compound, space group, system, method, theoretical electronic band gap [eV]
CoCuAg2, No. 123, -, r²SCAN, 0.0
InSbS3, R3m, -, TPSS, 0.8
ordered Sc0.5Al0.5N, No. 156, -, PBE0, 5.2
ordered Mg0.75Zn0.25S, No. 12, "+2.4% equibiaxial strain in (010), other strain components zero", HSE06@PBE, 2.5